Simulation summary

ωB97M-V/SMD//B3LYP-D4 predicts that the aqueous cleavage of the B-O bond of [B(OH)2(OOH)-OH]⁻ by H2O2 (keeping its O-O bond) (3 further explicit waters, etchant at 1 mol/L, dissociative path) (remark: this method missed its lab check) has a gas-phase electronic component of the free-energy barrier at 25 °C of -129.1 kJ mol⁻¹, a continuum solvation term of the activation Gibbs energy ΔG‡ at 25 °C of 129.2 kJ mol⁻¹, a zero-point energy contribution to the Gibbs free energy of activation at 25 °C of 8.3 kJ mol⁻¹, a finite-temperature enthalpy correction to the Gibbs free energy barrier (without ZPVE) at 25 °C of -4.3 kJ mol⁻¹ and an entropic contribution (−TΔS‡) to the Gibbs free energy of activation at 25 °C of 59.3 kJ mol⁻¹. ωB97M-V/SMD//B3LYP-D4 predicts that the aqueous cleavage of the Si-O bond of Si(OH)-O at a corner of the cage Si4O6, whose other corners bear H (a cluster model of SiO2) by water (pure water, 3 explicit water molecules added, via the associative pathway) (remark: this method missed its lab check) has a gas-phase electronic component of the free-energy barrier at 25 °C of 14.9 kJ mol⁻¹, a continuum solvation term of the activation Gibbs energy ΔG‡ at 25 °C of -6.8 kJ mol⁻¹, a zero-point energy contribution to the Gibbs free energy of activation at 25 °C of 6.4 kJ mol⁻¹, a finite-temperature enthalpy correction to the Gibbs free energy barrier (without ZPVE) at 25 °C of -2.6 kJ mol⁻¹ and an entropic contribution (−TΔS‡) to the Gibbs free energy of activation at 25 °C of 50.7 kJ mol⁻¹. ωB97M-V/SMD//B3LYP-D4 gives the aqueous cleavage of the Si-H bond of Si(SiH3)3-H (a cluster model of silicon) by HF with H3O⁺ (microsolvated by 3 additional H2O, c(preassociated etchant) = 1 mol/L, direct path without an adduct) (remark: this method missed its lab check) a gas-phase electronic component of the free-energy barrier at 25 °C of 66.2 kJ mol⁻¹, a continuum solvation term of the activation Gibbs energy ΔG‡ at 25 °C of -8.2 kJ mol⁻¹, a zero-point energy contribution to the Gibbs free energy of activation at 25 °C of 1.5 kJ mol⁻¹, a finite-temperature enthalpy correction to the Gibbs free energy barrier (without ZPVE) at 25 °C of 0.9 kJ mol⁻¹ and an entropic contribution (−TΔS‡) to the Gibbs free energy of activation at 25 °C of 53.2 kJ mol⁻¹. ωB97M-V/SMD//B3LYP-D4 gives the aqueous cleavage of the Sn-O bond of Sn(OH)3-OSn(OH)3 (a cluster model of SnO2) by water (2 further explicit waters, in pure water, hydrolysis) (remark: this method missed its lab check; rough, as its top isn't a saddle; the metal has fewer neighbors than in many solids, so may react far more easily than its film; the metal may hold too few waters; ωB97M-V's barriers on metals are below measured ones; forms with a further bridge, which can be much lower, were left out) a gas-phase electronic component of the free-energy barrier at 25 °C of 22.6 kJ mol⁻¹, a continuum solvation term of the activation Gibbs energy ΔG‡ at 25 °C of 16.9 kJ mol⁻¹, a zero-point energy contribution to the Gibbs free energy of activation at 25 °C of 1.7 kJ mol⁻¹, a finite-temperature enthalpy correction to the Gibbs free energy barrier (without ZPVE) at 25 °C of -1.8 kJ mol⁻¹ and an entropic contribution (−TΔS‡) to the Gibbs free energy of activation at 25 °C of 3.0 kJ mol⁻¹. ωB97M-V/SMD//B3LYP-D4 predicts that Si nitride Si-N bond cleavage by OH⁻ (SiF3-N(SiH3)2 cluster, aqueous phase) (3 additional explicit water molecules, 1 M etchant, associative mechanism) (remark: this method missed its lab check; ωB97M-V's Si-N barriers are far below those from measured etch rates) has a gas-phase electronic component of the free-energy barrier at 25 °C of 109.6 kJ mol⁻¹, a continuum solvation term of the activation Gibbs energy ΔG‡ at 25 °C of -16.0 kJ mol⁻¹, a zero-point energy contribution to the Gibbs free energy of activation at 25 °C of -14.1 kJ mol⁻¹, a finite-temperature enthalpy correction to the Gibbs free energy barrier (without ZPVE) at 25 °C of -4.0 kJ mol⁻¹ and an entropic contribution (−TΔS‡) to the Gibbs free energy of activation at 25 °C of 9.8 kJ mol⁻¹. ωB97M-V/SMD//B3LYP-D4 predicts that the aqueous oxidation of the Si-Ge bond of SiH-Ge at a corner of a ten-atom cage cut from silicon and capped with H, as on a (111) face, with Si elsewhere (a cluster model of SiGe) by HO2⁻ (with 3 extra water molecules treated explicitly, 1 mol L⁻¹ etchant, oxidation via a multistep mechanism) (remark: this method missed its lab check; ωB97M-V's barriers for Ge and SiGe are far above those from measured etch rates) has a gas-phase electronic component of the free-energy barrier at 25 °C of -99.5 kJ mol⁻¹, a continuum solvation term of the activation Gibbs energy ΔG‡ at 25 °C of 105.5 kJ mol⁻¹, a zero-point energy contribution to the Gibbs free energy of activation at 25 °C of 2.1 kJ mol⁻¹, a finite-temperature enthalpy correction to the Gibbs free energy barrier (without ZPVE) at 25 °C of 2.6 kJ mol⁻¹ and an entropic contribution (−TΔS‡) to the Gibbs free energy of activation at 25 °C of 50.4 kJ mol⁻¹. ωB97M-V/SMD//B3LYP-D4 predicts that the aqueous Si(OH)2F-H + HF reaction (Si-H cleavage) (3 additional explicit water molecules, 1 M etchant, associative mechanism) (remark: this method missed its lab check) has a gas-phase electronic component of the free-energy barrier at 25 °C of 39.5 kJ mol⁻¹, a continuum solvation term of the activation Gibbs energy ΔG‡ at 25 °C of -24.9 kJ mol⁻¹, a zero-point energy contribution to the Gibbs free energy of activation at 25 °C of 6.5 kJ mol⁻¹, a finite-temperature enthalpy correction to the Gibbs free energy barrier (without ZPVE) at 25 °C of -1.8 kJ mol⁻¹ and an entropic contribution (−TΔS‡) to the Gibbs free energy of activation at 25 °C of 51.9 kJ mol⁻¹. ωB97M-V/SMD//B3LYP-D4 gives the aqueous cleavage of the Ga-O bond of Ga(OH)2(H2O)-OGa(OH)2(H2O) (a cluster model of Ga2O3) by water (3 further explicit waters, in pure water, hydrolysis) (remark: this method missed its lab check; the metal has fewer neighbors than in many solids, so may react far more easily than its film; the metal may hold too few waters; ωB97M-V's barriers on metals are below measured ones; forms with a further bridge, which can be much lower, were left out) a gas-phase electronic component of the free-energy barrier at 25 °C of 36.8 kJ mol⁻¹, a continuum solvation term of the activation Gibbs energy ΔG‡ at 25 °C of -10.6 kJ mol⁻¹, a zero-point energy contribution to the Gibbs free energy of activation at 25 °C of 0.6 kJ mol⁻¹, a finite-temperature enthalpy correction to the Gibbs free energy barrier (without ZPVE) at 25 °C of -3.5 kJ mol⁻¹ and an entropic contribution (−TΔS‡) to the Gibbs free energy of activation at 25 °C of 8.0 kJ mol⁻¹.